DFT results

LDA gives a neutral Si interstitial in Ge3Si2 in I-4m2 (30-atom cell, Si-rich) (remark: doubtful: it includes the strain energy of another functional's geometry) a ΔE_f of 3.38 eV. HSE06 gives a neutral In-on-Ga antisite (site 3 of 5) in In2Ga5AlP8 in P3m1 (48-atom cell) a computed widest gap in the density of states around E_F of 1.537 eV and a computed energy gap between occupied and unoccupied states of 1.537 eV. HSE06 gives a neutral O-site vacancy in SrHOI in C2/m (32-atom supercell, elemental reference states) (remark: doubtful: it includes the strain energy of another functional's geometry) a ΔE_f of 4.19 eV. HSE06 gives KTlI₂(11-20) in R-3m (7.4 Å slab) an ionization potential of 5.53 eV. PBEsol gives Ni replacing Nb in Ba₂LaNbO₆ in C2/m (1 out of 4) a substitution energy E_sub of 9.22 eV. rev-vdW-DF2 gives Sr₇PbO₈ in Fm-3m a formation energy per atom of -2.77 eV/atom. PET-OMat-S (machine-learned potential) predicts that a neutral As interstitial in Ga3Al2As3Sb2 in Imm2 (30-atom cell, from the pure elements) has a ΔE_f of 2.31 eV. AM05 gives Co₂ZrSi₂ in I4/mmm a density of electronic states g(E) within roughly 0.4 eV on either side of the Fermi level of 0.599 states/eV per atom. r2SCANh predicts that Ga replacing In (site 8 of 8) in In₈As₅Sb₃ in Pm (1 out of 16) has a computed energy gap between occupied and unoccupied states of 0.000 eV. HSE06+D3 predicts that a sheet of HfZrS₄ in C2/c (layer number N = 1) has a cleavage energy of 0.24 J/m². PBEsol predicts that Mn3VCr3Ru in Pmmm (remark: doubtful) has a density of electronic states g(E) within roughly 0.4 eV on either side of the Fermi level of 1.034 states/eV per atom, a spin polarization P close to the Fermi level of 38.10 %, a Hill shear modulus of 86.88 GPa, an isotropic Young's modulus in the Voigt–Reuss–Hill (VRH) scheme of 226.3 GPa, a maximum zone-centre vibrational frequency of the computational cell of 326.2 1/cm and a largest local magnetic moment (spin contribution) of 2.328 μ_B. r²SCAN gives CoPd₂Ni₅(001) in Immm (15.0 Å slab) an average nearest-neighbour interatomic distance of 2.454 Å, a slab thickness between the outermost nuclei of 14.35 Å and a separation of the closest pair of atoms of 2.420 Å.